Calculated properties

G0W0@ωB97X-D3(BJ)//ωB97X-D3(BJ) gives gaseous MoCl2(CO) (name: carbonyldichloromolybdenum) (remark: not checked against measurements; a ground state's spin is unsure) a binding energy of occupied level 7 (counted from the highest, with levels of like energy grouped) of 12.2 eV, a binding energy of occupied level 8 (counted from the highest, with levels of like energy grouped) of 12.5 eV, a binding energy of occupied level 9 (counted from the highest, with levels of like energy grouped) of 13.0 eV, a binding energy of occupied level 10 (counted from the highest, with levels of like energy grouped) of 13.1 eV, a binding energy of occupied level 11 (counted from the highest, with levels of like energy grouped) of 13.5 eV and a binding energy of occupied level 12 (counted from the highest, with levels of like energy grouped) of 16.5 eV.

r2SCAN predicts that La_Zr-H_i in baddeleyite (ZrO2) (charge 0, atom: O with 1 H at 0.98 Å, 2 Zr at 2.20 Å, 1 La at 2.46 Å and 1 O at 2.55 Å, 1.0 Å from the defect) has a Bader charge of O (ground state) of -1.38 e and a change in the Bader charge of O (from the perfect crystal) of -0.08 e.

transition-state theory on HSE06-D3(BJ)//r2SCAN+rVV10 gives the reaction Sn-O-H* + ZnEt2 → Sn-O-ZnEt* + C2H6 (next cycle's ligand exchange; following O-H* + SnCl4 → O-SnCl3* + HCl and then O-SnCl3* + H2O → O-SnCl2(OH)* + HCl and then O-SnCl2(OH)* + H2O → O-SnCl(OH)2* + HCl and then O-SnCl(OH)2* + H2O → O-Sn(OH)3* + HCl; the grafted Sn is bonded to one O and one OH of the surface) on α-cristobalite SiO2(101) with 4.9 single silanols per nm² (1.63 nm² cell) (remark: r2SCAN+rVV10 missed its lab check on barriers; the starting surface has a lower form) a log10 of the rate constant of crossing the barrier in s⁻¹ (from the adsorbed state, 300 °C) of 6.9 and a log10 of the rate constant of crossing the barrier in s⁻¹ (from the adsorbed state, 400 °C) of 7.8.

r2SCAN ΔSCF on r2SCAN+rVV10 geometries gives a surface Ti atom (bonded to 2 H and 9 Ti, and to 2 C of the adsorbate; 0.5 Å above the adsorbate-free surface's top heavy atom) beside reacted SiMe3(NHSiMe3) (split into C6H12NSi2 (on Ti) and 7 × H (on Ti)) on bare Ti(0001) slab (coverage = 0.84/nm2) (remark: its lab check passed, but had no case like this; other products may be lower) a core-level Ti 2p3/2 binding energy (from the Fermi level, calibrated to one measured line) of 454.06 eV, a core-level Ti 2p3/2 binding-energy shift (relative to the substrate's own line) of 0.34 eV, an initial-state part of the Ti 2p3/2 shift (relative to the substrate's own line) of 0.30 eV and a final-state (screening) part of the Ti 2p3/2 shift (relative to the substrate's own line) of 0.04 eV.

HISS gives a Ga vacancy near the GaN(0001)/HfO2 interface (1.6 Å into the GaN from interface 2, the N face, (000-1), of GaN against HfO2, at a site bonded to 4 N, Fermi level at the VBM of GaN, against α-Ga) (remark: one site in one model; the defect moves or rebonds away from this site; includes a wider rearrangement of the stack; not converged with the cell's size; a hybrid's energy for a metal is a doubtful reference; not checked against measurements) a formation energy (charge +4) of -3.26 eV.

rev-vdW-DF2 gives atomic chlorine on the Si-terminated (011) surface of MnP-type RhSi (lattice axes b < a < c), precovered with 10.1 F atoms per nm² (surface cell area 1.58 nm²) (remark: the surface itself rearranges; an adsorbed state may be short-lived; the layer has a lower arrangement that the search missed; may include a further rebuilding of the surface) a shortest bond from adsorbate Cl to surface Si of 2.29 Å and a shortest bond from adsorbate Cl to surface Rh of 2.51 Å.

PBEsol predicts that cubic Ni3Al (space group Pm-3m) (L1₂ structure, shear on (111) along [11-2], all other stresses relaxed) (remark: this method missed its lab check; in PBEsol an instability sets in before the peak) has an ideal shear strength (first peak of the true stress) of 4.24 GPa and a ratio of the ideal strength to the shear modulus of 0.064.

a mean-field microkinetic model on RPBE//rev-vdW-DF2 (worse than guessing on published processes) predicts that thermal ALD of Al3Ti on Al-terminated Al3Ti(110) from TiBr4, then Al(CH3)3 (doses: 10 Pa for 2 s then 100 Pa for 10 s, with 5 s purges) (remark: this model missed its lab check; saturation is unsure, as dense layers rebuild the surface; the cycles deposit an excess of the co-reactant's metal, with solid C favoured; the co-reactant alone keeps depositing its own metal; not yet steady) has a net Al growth per cycle (400 °C) of 3.2 atoms/nm².